HSE06 run on near-interface oxygen vacancy in the a-Al2O3/ZnO(11-20) stack, 2.4 Å into the ZnO from interface 2, at a site bonded to 4 Zn (remark: one site in one model; a metastable level; not converged with the cell's size; this method missed its lab check; includes rebonding) finished: defect transition level above the valence band of ZnO for charge +1 → 0, without lattice relaxation after the transition = 2.80 eV, lattice relaxation energy following the vertical +1 → 0 transition = 1.02 eV, defect transition level above the valence band of ZnO for charge 0 → +1, without lattice relaxation after the transition = 0.64 eV, lattice relaxation energy following the vertical 0 → +1 transition = 1.14 eV, offset ΔQ of the potential energy minima in the configuration coordinate diagram, +1/0 = 5.2 amu^½ Å